DFT results

Ca2SiB2O7 [P-421m], La on Ca's site; r2SCAN with HSE06 band edges; full width at half maximum of the emission band at room temperature for hole capture at charge -1: 0.89 eV
ZnMg₂SeS₂ [Cmc2₁, No. 36], substitutional Ni on the Mg site; r2SCAN with HSE06 band edges; full width at half maximum of the emission band at room temperature for hole capture at charge -1: 0.31 eV
BeMgS₂ [I4̄2d, No. 122], substitutional N on the S site; r2SCAN with HSE06 band edges; spectral width of the emission at room temperature (e⁻ capture, initial q = 0): 0.54 eV
pyrochlore Sc2Si2O7 [Fd-3m], Cl on O's site, site 48f at 0.43 0.12 0.12; r2SCAN with HSE06 band edges (remark: further charges may be stable); full width at half maximum of the emission band at room temperature for hole capture at charge 0: 0.60 eV
Mg₃SrSiN₄ [I4₁/a, No. 88], Sr on the Mg site, 16f (0.03, 0.4, 0.06); r2SCAN with HSE06 band edges; spectral width of the emission at room temperature (e⁻ capture, initial q = +1): 0.60 eV
ordered Mg₀.₅Cd₀.₅Se [P3m1, No. 156], substitutional Li on the Cd site; r2SCAN+rVV10 with HSE06 band edges; spectral width of the emission at room temperature (e⁻ capture, initial q = 0): 0.43 eV
beta-Si₃N₄, substitutional C on the Si site; r2SCAN with HSE06 band edges; full width at half maximum of the emission band at room temperature for hole capture at charge -1: 0.78 eV
beta-AlF₃, substitutional S on the F site, 16h position, fractional coordinates 0.18, 0.11, 0.53; r2SCAN with HSE06 band edges (remark: further charges may be stable); full width at half maximum of the emission band at room temperature for hole capture at charge -1: 0.79 eV
MgCdO2 [R3m], Li on Mg's site; r2SCAN with HSE06 band edges (remark: further charges may be stable); spectral width of the emission at room temperature (e⁻ capture, initial q = 0): 0.54 eV
In₂SrO₄ [Pnma, No. 62], Sr monovacancy; r2SCAN with HSE06 band edges (remark: further charges may be stable); spectral width of the emission at room temperature (e⁻ capture, initial q = -1): 0.59 eV
ZnDy₂S₄ [Pnma, No. 62], substitutional Mg on the Dy site, 4a position with (x, y, z) = (0, 0, 0); r2SCAN with HSE06 band edges; spectral width of the emission at room temperature (e⁻ capture, initial q = 0): 0.46 eV
Zn₃TeSe₂ [Cc, No. 9], Se self-interstitial; r2SCAN+rVV10 with HSE06 band edges; spectral width of the emission at room temperature (e⁻ capture, initial q = +1): 0.25 eV